Simulation summary

Q: What does LDA give for tetragonal (P42/nmc) Hf0.5Zr0.5O2 with Gd on 6.25% of the cation sites, Ti on 3.12% of the cation sites and compensating vacancies on 1.56% of the O sites (stress-free, one quasi-random Zr15Hf14Gd2TiO63 cell) (remark: not checked against measurements)?
A: The shortest edge of the pseudocubic cell is 5.039 Å, the middle edge of the pseudocubic cell is 5.039 Å and the longest edge of the pseudocubic cell is 5.092 Å.

Q: What does r2SCAN give for Hf$_{0.5}$Zr$_{0.5}$O$_{2}$ + 3.12 at.% Ca (cation basis), orthorhombic Pbca, antipolar, with 1.56% of O sites empty to balance the dopant charge (epitaxial constraint: polar phase (111), biaxial strain +3%, orientation of lowest energy for this phase, 1 SQS, Zr$_{16}$Hf$_{15}$CaO$_{63}$) (remark: not checked against measurements)?
A: The shortest edge of the pseudocubic cell is 5.117 Å, the middle edge of the pseudocubic cell is 5.154 Å and the longest edge of the pseudocubic cell is 5.327 Å.

Q: What does LDA give for layer-doped antipolar Pbca HfO$_{2}$ (6.25% Si on a cation basis, filling in turn neighboring cation planes whose normal is the polar phase's b axis) (no external stress, supercell composition Hf$_{30}$Si$_{2}$O$_{64}$) (remark: not checked against measurements)?
A: The shortest edge of the pseudocubic cell is 4.935 Å, the middle edge of the pseudocubic cell is 4.991 Å and the longest edge of the pseudocubic cell is 5.142 Å.

Task: estimate the LDA result for monoclinic Hf$_{0.5}$Zr$_{0.5}$O$_{2}$ (P21/c) alloyed with Ce at 12.5% of the metal sites (epitaxial constraint: polar phase (001), biaxial strain -2%, orientation of lowest energy for this phase, 1 SQS, Hf$_{14}$Zr$_{14}$Ce$_{4}$O$_{64}$) (remark: not checked against measurements; the monoclinic phase is strongly distorted).
Answer: shortest edge of the pseudocubic cell 4.949 Å, middle edge of the pseudocubic cell 5.125 Å and longest edge of the pseudocubic cell 5.390 Å

Task: estimate the r2SCAN result for Al/P co-doped tetragonal Hf$_{0.5}$Zr$_{0.5}$O$_{2}$ (P42/nmc) with 9.38% Al and 9.38% P on the cation sites (no applied stress, one SQS realization with cell contents Hf$_{13}$Zr$_{13}$Al$_{3}$P$_{3}$O$_{64}$) (remark: not checked against measurements; the tetragonal cell is distorted, and is tetragonal only on average).
Answer: shortest edge of the pseudocubic cell 4.976 Å, middle edge of the pseudocubic cell 5.105 Å and longest edge of the pseudocubic cell 5.188 Å

Task: estimate the r²SCAN+rVV10 result for Sc/Nb co-doped orthorhombic Pbcn HfO$_{2}$ with 6.25% Sc and 6.25% Nb on the cation sites (no applied stress, one SQS realization with cell contents Hf$_{28}$Sc$_{2}$Nb$_{2}$O$_{64}$) (remark: not checked against measurements).
Answer: shortest edge of the pseudocubic cell 4.888 Å, middle edge of the pseudocubic cell 5.194 Å and longest edge of the pseudocubic cell 5.709 Å

Task: estimate the r2SCAN result for HfO$_{2}$:Mg (Pca2₁, 3.12% cation-site substitution, 1.56% of O sites vacant for charge balance) (epitaxial constraint: polar phase (001), biaxial strain -2%, orientation of lowest energy for this phase, 1 SQS, Hf$_{31}$MgO$_{63}$) (remark: not checked against measurements).
Answer: shortest edge of the pseudocubic cell 4.927 Å, middle edge of the pseudocubic cell 5.134 Å and longest edge of the pseudocubic cell 5.260 Å

Task: estimate the PBEsol result for polar orthorhombic (Pca21) ZrO2 with Al on 6.25% of the cation sites and compensating vacancies on 1.56% of the O sites (clamped to the polar phase's (001) plane at +2% biaxial strain, in its own lowest orientation, one quasi-random Zr30Al2O63 cell) (remark: not checked against measurements).
Answer: shortest edge of the pseudocubic cell 4.972 Å, middle edge of the pseudocubic cell 5.134 Å and longest edge of the pseudocubic cell 5.345 Å

Q: What does LDA give for charge-compensated Ga-doped tetragonal ZrO$_{2}$ (P42/nmc) with Ga on 6.25% of cation sites and vacancies on 1.56% of O sites (epitaxial constraint: polar phase (001), biaxial strain -2%, orientation of lowest energy for this phase, 1 SQS, Zr$_{30}$Ga$_{2}$O$_{63}$) (remark: not checked against measurements)?
A: The shortest edge of the pseudocubic cell is 4.907 Å, the middle edge of the pseudocubic cell is 5.061 Å and the longest edge of the pseudocubic cell is 5.093 Å.

Q: What does PBEsol give for Sr-doped monoclinic HfO$_{2}$ (P21/c) with Sr on 6.25% of cation sites and charge-compensating vacancies on 3.12% of O sites (epitaxial constraint: polar phase (001), biaxial strain 0%, orientation of lowest energy for this phase, 1 SQS, Hf$_{30}$Sr$_{2}$O$_{62}$) (remark: not checked against measurements)?
A: The shortest edge of the pseudocubic cell is 5.023 Å, the middle edge of the pseudocubic cell is 5.254 Å and the longest edge of the pseudocubic cell is 5.301 Å.

Task: estimate the LDA result for Y:Hf$_{0.5}$Zr$_{0.5}$O$_{2}$, monoclinic P21/c, with Y on 6.25% of cation sites, compensating V_O on 1.56% and uncompensated V_O on 1.56% of O sites (no applied stress, one SQS realization with cell contents Hf$_{15}$Zr$_{15}$Y$_{2}$O$_{62}$) (remark: not checked against measurements).
Answer: shortest edge of the pseudocubic cell 5.094 Å, middle edge of the pseudocubic cell 5.168 Å and longest edge of the pseudocubic cell 5.247 Å

Task: estimate the PBEsol result for monoclinic (P21/c) ZrO2 with Al on 6.25% of the cation sites, Sc on 6.25% of the cation sites and compensating vacancies on 3.12% of the O sites (stress-free, one quasi-random Zr28Al2Sc2O62 cell) (remark: not checked against measurements).
Answer: shortest edge of the pseudocubic cell 5.133 Å, middle edge of the pseudocubic cell 5.166 Å and longest edge of the pseudocubic cell 5.270 Å